DFT results

A sheet of CdI2 (+1.5% biaxial strain in its plane) was studied in PBEsol, where its mean nearest-neighbour distance equals 2.988 Å, its thickness t measured between outermost atomic centres equals 3.353 Å, its smallest first-neighbour distance of cadmium equals 2.988 Å and its longest Cd bond length in the first coordination shell equals 2.988 Å.

ordered In0.5Ga0.5Se0.75Te0.25 in P3m1, #156 (+1.2% shear, axes [11-20] and [0001]) was studied in PBE+D3(BJ), where its mean nearest-neighbour distance equals 2.605 Å, its smallest first-neighbour distance of tellurium equals 2.791 Å and its longest Te bond length in the first coordination shell equals 2.792 Å.

Within PBE, antiperovskite Sc3InN (+1% biaxial strain in (001), no Poisson relaxation) is found to have a mean nearest-neighbour distance of 2.433 Å, a smallest first-neighbour distance of scandium of 2.235 Å and a longest Sc bond length in the first coordination shell of 2.258 Å.

SiGeC2 in P-6m2 (-2.25% biaxial strain in the (10-10) plane, other dimensions held) was studied in rev-vdW-DF2, where its mean nearest-neighbour distance equals 1.805 Å, its smallest first-neighbour distance of carbon equals 1.805 Å and its longest C bond length in the first coordination shell equals 1.816 Å.

A two-dimensional crystal of CuO was studied in PBEsol, where its mean nearest-neighbour distance equals 1.923 Å, its thickness t measured between outermost atomic centres equals 0.499 Å, its length of lattice vector a equals 3.814 Å and its mean bond length between the Cu site and its 4 nearest neighbours equals 1.923 Å.

Within PBEsol, ordered Cd0.5Mg0.5Se in Cm, #8 (lattice parameters set to CdMnSe2 values) is found to have a mean nearest-neighbour distance of 2.543 Å and a mean bond length between the Mg site and its 4 nearest neighbours of 2.530 Å.

Within PBE+D3(BJ), WSnS2Se2 in P-6m2, #187 (lattice parameters set to WVS2Se2 values) is found to have a mean nearest-neighbour distance of 2.511 Å and a mean bond length between the Sn site and its 6 nearest neighbours of 2.501 Å.

Within r²SCAN, CsRbPdIBr5 in Imm2, #44 (+1.5% shear, axes [010] and [100]) is found to have a mean nearest-neighbour distance of 2.804 Å, a smallest first-neighbour distance of bromine of 2.496 Å and a longest Br bond length in the first coordination shell of 2.530 Å.

A two-dimensional crystal of ordered GaTe0.5Se0.5 was studied in PBE, where its mean nearest-neighbour distance equals 2.536 Å, its thickness t measured between outermost atomic centres equals 4.900 Å, its length of lattice vector a equals 3.983 Å and its mean bond length between the Ga site and its 4 nearest neighbours equals 2.570 Å.

Within r2SCAN+D3(BJ), ZrGeTe4 in Cmc2_1, #36 (+0.75% shear, axes [100] and [001]) is found to have a mean nearest-neighbour distance of 2.732 Å, a smallest first-neighbour distance of germanium of 2.681 Å and a longest Ge bond length in the first coordination shell of 2.855 Å.

A two-dimensional crystal of ordered PbSe0.5Te0.5 was studied in rev-vdW-DF2, where its mean nearest-neighbour distance equals 2.968 Å, its thickness t measured between outermost atomic centres equals 9.496 Å, its length of lattice vector a equals 4.477 Å, its cell parameter along the b axis equals 4.548 Å and its Pb-site bond distance averaged over the first neighbor shell equals 2.994 Å.

SrHfZn6Ge3 in P-6, #174 (+1.6% biaxial strain in (0001), no Poisson relaxation) was studied in PBEsol, where its mean nearest-neighbour distance equals 2.640 Å, its smallest first-neighbour distance of zinc equals 2.545 Å and its longest Zn bond length in the first coordination shell equals 3.001 Å.

Within rev-vdW-DF2, ordered Zr0.25Ti0.75SSe in P3m1, #156 (lattice parameters set to ZrSn3S4Se4 values) is found to have a mean nearest-neighbour distance of 2.568 Å and a mean bond length between the Ti site and its 6 nearest neighbours of 2.545 Å.

alpha-Mg (uniaxial strain ∥ [11-20]: +2.25%, transverse dimensions constant) was studied in PBEsol, where its mean nearest-neighbour distance equals 3.168 Å, its smallest first-neighbour distance of magnesium equals 3.168 Å and its longest Mg bond length in the first coordination shell equals 3.252 Å.

BCT-ZnO (+1% biaxial strain in (001), no Poisson relaxation) was studied in PBE, where its mean nearest-neighbour distance equals 1.984 Å, its smallest first-neighbour distance of zinc equals 1.984 Å and its longest Zn bond length in the first coordination shell equals 2.053 Å.

Within PBE, a two-dimensional crystal of Cd2PI is found to have a mean nearest-neighbour distance of 2.636 Å, a thickness t measured between outermost atomic centres of 4.215 Å, a length of lattice vector a of 4.420 Å and a mean bond length between the P site and its 4 nearest neighbours of 2.536 Å.

ordered Cd0.5Zn0.5O in P3m1, #156 (lattice parameters set to MgZnO2 values) was studied in PBEsol, where its mean nearest-neighbour distance equals 1.926 Å and its mean bond length between the Cd site and its 4 nearest neighbours equals 2.069 Å.

A two-dimensional crystal of Bi2Te3 (uniaxial strain εxx = +2%, x ∥ shortest lattice vector) was studied in PBEsol, where its mean nearest-neighbour distance equals 3.078 Å, its thickness t measured between outermost atomic centres equals 7.446 Å, its smallest first-neighbour distance of tellurium equals 3.040 Å, its longest Te bond length in the first coordination shell equals 3.236 Å and its in-plane strain perpendicular to the loading direction equals -0.529 %.

Fe3In in Pm-3m, #221 (lattice parameters set to Pt3In values) was studied in PBE, where its mean nearest-neighbour distance equals 2.863 Å and its mean bond length between the Fe site and its 12 nearest neighbours equals 2.863 Å.

A two-dimensional crystal of ordered Hf0.5Zr0.5SnTe4 (strained +1.5% along both in-plane axes) was studied in r²SCAN, where its mean nearest-neighbour distance equals 2.909 Å, its thickness t measured between outermost atomic centres equals 3.593 Å, its smallest first-neighbour distance of hafnium equals 2.851 Å and its longest Hf bond length in the first coordination shell equals 2.977 Å.

Within PBE, NbW2Mo in Imm2, #44 (+1.8% shear, axes [001] and [100]) is found to have a mean nearest-neighbour distance of 2.736 Å, a smallest first-neighbour distance of tungsten of 2.728 Å and a longest W bond length in the first coordination shell of 2.820 Å.

A two-dimensional crystal of GeCl2 was studied in PBEsol, where its mean nearest-neighbour distance equals 2.667 Å, its thickness t measured between outermost atomic centres equals 2.934 Å, its length of lattice vector a equals 3.858 Å and its mean bond length between the Cl site and its 3 nearest neighbours equals 2.667 Å.

MnIn2TiO6 in P-6m2, #187 (lattice parameters set to CoIn2TiO6 values) was studied in LDA, where its mean nearest-neighbour distance equals 1.958 Å and its mean bond length between the Mn site and its 5 nearest neighbours equals 1.903 Å.

NbAsI in P-6m2 (on the lattice of NbPI) was studied in rev-vdW-DF2, where its mean nearest-neighbour distance equals 2.748 Å and its mean bond length between the As site and its 4 nearest neighbours equals 2.722 Å.